DFT results

HSE06-D3(BJ)//r2SCAN+rVV10 gives the reaction O-H* + Ru(EtCp)2 → O-Ru(EtCp)* + EtCpH (Ru(EtCp)2 = bis(ethylcyclopentadienyl)ruthenium) at a full inhibitor layer of benzotriazole (bound by benzotriazole + OH* → C6H4N3* + H2O; 2.1 per nm²), less one molecule per cell, on amorphous SiO2 with 4.1 OH/nm² (1.45 nm² surface unit cell) (remark: not checked against measurements; one patch of a glass that a learned potential made; the reference layer relaxed to a lower form; the slab has a lower form) an apparent barrier (transition state vs. separated reactants) of 0.93 eV, a ΔE‡ (from the adsorbed state) of 1.87 eV, a reaction energy with the products still adsorbed, referenced to the separated reactants of 0.42 eV and a ΔE_r for non-interacting reactants going to non-interacting products of 1.62 eV.